Computed values

Within transition-state theory on ωB97M-V//r2SCAN+rVV10 (no better than guessing on published processes), the initial uptake of bis(cyclopentadienyl)ruthenium with no inhibitor on Si(100)-(2×1):OH,H with one of each on every dimer and all OH on one side of the dimer row versus amorphous SiO2, 4.1 OH/nm² (gas-phase precursor at a pressure of 10 Pa) (remark: r2SCAN+rVV10 missed its lab check on sticking probabilities; first steps on ideal surfaces, not a film's selectivity; one patch of a glass that a learned potential made; the slab has a lower form; this approach missed its lab check on selectivity; uptake on hydroxylated Si may be too high) is found to have a lg of the hydroxylated Si/SiO2 uptake rate ratio at 150 °C of -6.4, a lg of the hydroxylated Si/SiO2 uptake rate ratio at 250 °C of -5.8 and a lg of the hydroxylated Si/SiO2 uptake rate ratio at 350 °C of -5.5.